{"formula": "LaY3Al4O12", "sg": "R32", "xc": "r2SCAN meta-GGA", "bandgap pressure coefficient αP [meV/GPa]": 4.6, "calculated change in band gap per unit volumetric strain [eV]": -0.96, "bulk modulus B [GPa]": 208}
{"formula": "SmRhBi", "sg": "Pnma", "xc": "r2SCAN meta-GGA", "Sm 5d contribution to N(EF) in states per eV per Sm atom": 0.52, "Rh 4d contribution to N(EF) in states per eV per Rh atom": 0.62, "Bi 6s contribution to N(EF) in states per eV per Bi atom": 0.030, "Bi 6p contribution to N(EF) in states per eV per Bi atom": 0.38}
{"formula": "MgFeRh", "sg": "P4/nmm", "xc": "r2SCAN meta-GGA", "11 component of the elastic stiffness tensor in Voigt notation [GPa]": 203, "12 component of the elastic stiffness tensor in Voigt notation [GPa]": 58.4, "13 component of the elastic stiffness tensor in Voigt notation [GPa]": 66.2, "33 component of the elastic stiffness tensor in Voigt notation [GPa]": 105, "44 component of the elastic stiffness tensor in Voigt notation [GPa]": 81.1, "66 component of the elastic stiffness tensor in Voigt notation [GPa]": 82.3}
{"formula": "HfZrNiP", "sg": "P2_1/m", "xc": "r2SCAN meta-GGA", "mean imaginary dielectric constant ε₂ due to interband transitions at wavelengths of 800 to 2500 nm": 35}
{"formula": "Ag4Au4Ga", "sg": "I4/mmm", "xc": "r2SCAN meta-GGA", "minimum gold–gallium bond distance d_min [Å]": 2.81, "NN Ag–Ag separation [Å]": 2.83}
{"formula": "Sr2EuSe3", "sg": "P-3m1", "xc": "HSE06 hybrid DFT", "calculated smallest direct band-gap energy Eg,dir [eV]": 1.62}
{"formula": "Sr2Ag3In4Al", "sg": "P-4m2", "xc": "r2SCAN meta-GGA", "absorption cross section per particle volume (C_abs/V) for a small sphere immersed in water, 400 to 700 nm [μm²/μm³]": 22, "absorption cross section per particle volume (C_abs/V) for a small sphere immersed in water, 700 to 1350 nm [μm²/μm³]": 5.8}
{"formula": "NbRu3Al2", "sg": "P4/mmm", "xc": "r2SCAN meta-GGA", "ε2 at 0.5 eV excluding the intraband (Drude) term": 18, "ε2 at 0.75 eV excluding the intraband (Drude) term": 7.4, "ε2 at 1 eV excluding the intraband (Drude) term": 8.4, "ε2 at 1.25 eV excluding the intraband (Drude) term": 8.6, "ε2 at 1.5 eV excluding the intraband (Drude) term": 14, "ε2 at 2 eV excluding the intraband (Drude) term": 23}
{"formula": "Fe4ZnGa11", "sg": "P2/m", "xc": "r2SCAN meta-GGA", "mean net atomic charge of Fe from Bader analysis [e]": -0.42, "mean net atomic charge of Zn from Bader analysis [e]": 0.11, "mean net atomic charge of Ga from Bader analysis [e]": 0.14}
{"formula": "TaNiRhPd", "sg": "Pmmm", "xc": "r2SCAN meta-GGA", "5d orbital population per Ta atom (occupied states)": 3.8, "occupied Ta 5d band centre relative to EF [eV]": -4.05, "3d orbital population per Ni atom (occupied states)": 8.8, "occupied Ni 3d band centre relative to EF [eV]": -2.29, "4d orbital population per Rh atom (occupied states)": 8.3, "occupied Rh 4d band centre relative to EF [eV]": -3.65}
{"formula": "Ag2IrF7", "sg": "C2/c", "xc": "r2SCAN meta-GGA", "mean net atomic charge of Ag from Bader analysis [e]": 0.89, "mean net atomic charge of Ir from Bader analysis [e]": 2.39, "mean net atomic charge of F from Bader analysis [e]": -0.60}
{"formula": "Ca2Au3Zn4In", "sg": "P-4m2", "xc": "r2SCAN meta-GGA", "remark": "metallic, and in good metals electrons carry most of the heat", "B/G ratio": 5.01, "longitudinal sound velocity vL [km s⁻¹]": 3.34, "shear sound velocity [km s⁻¹]": 1.33, "Debye-averaged speed of sound [km s⁻¹]": 1.50, "Debye characteristic temperature [K]": 164, "κL,min [W/m·K]": 0.45}